HfSc2Rb3Te6 (C2/m) by r2SCAN+rVV10 → intraband plasma frequency 1.88 eV, root-mean-square Fermi velocity 3.12 ×10⁵ m/s, figure of merit ρ_0λ 45.9 ×10⁻¹⁶ Ω m², minimum unscreened plasma frequency 0.91 eV, max. plasma freq. 2.23 eV, best-axis ρλ 33.6 ×10⁻¹⁶ Ω m²
AcSrB12 (Fm-3m) by DFT-r2SCAN → intraband plasma frequency 4.25 eV, root-mean-square Fermi velocity 10.2 ×10⁵ m/s, figure of merit ρ_0λ 27.9 ×10⁻¹⁶ Ω m²
PdRh2Si2 (P4/mbm) by DFT-r2SCAN → intraband plasma frequency 4.57 eV, root-mean-square Fermi velocity 5.32 ×10⁵ m/s, figure of merit ρ_0λ 13.5 ×10⁻¹⁶ Ω m², minimum unscreened plasma frequency 3.94 eV, max. plasma freq. 5.62 eV, best-axis ρλ 9.41 ×10⁻¹⁶ Ω m²
Ga2Cu2MgY (P-3m1) by DFT-r2SCAN → intraband plasma frequency 5.68 eV, root-mean-square Fermi velocity 6.82 ×10⁵ m/s, figure of merit ρ_0λ 10.8 ×10⁻¹⁶ Ω m², minimum unscreened plasma frequency 4.73 eV, max. plasma freq. 6.09 eV, best-axis ρλ 9.64 ×10⁻¹⁶ Ω m²
PuCa3Te4 (P4/mmm) by r2SCAN+rVV10 → intraband plasma frequency 0.94 eV, root-mean-square Fermi velocity 2.36 ×10⁵ m/s, figure of merit ρ_0λ 138 ×10⁻¹⁶ Ω m², minimum unscreened plasma frequency 0.31 eV, max. plasma freq. 1.13 eV, best-axis ρλ 95.2 ×10⁻¹⁶ Ω m²
BaCa2MgNi (P4/mmm) by DFT-r2SCAN → intraband plasma frequency 2.96 eV, root-mean-square Fermi velocity 4.61 ×10⁵ m/s, figure of merit ρ_0λ 27.2 ×10⁻¹⁶ Ω m², minimum unscreened plasma frequency 2.85 eV, max. plasma freq. 3.18 eV, best-axis ρλ 23.5 ×10⁻¹⁶ Ω m²
Hf2C (Fd-3m) by DFT-r2SCAN → intraband plasma frequency 2.77 eV, root-mean-square Fermi velocity 3.81 ×10⁵ m/s, figure of merit ρ_0λ 29.7 ×10⁻¹⁶ Ω m²
Bi2Cu2Ba (P4/nmm) by r2SCAN+rVV10 → intraband plasma frequency 4.39 eV, root-mean-square Fermi velocity 7.67 ×10⁵ m/s, figure of merit ρ_0λ 21.2 ×10⁻¹⁶ Ω m², minimum unscreened plasma frequency 2.21 eV, max. plasma freq. 5.14 eV, best-axis ρλ 15.9 ×10⁻¹⁶ Ω m²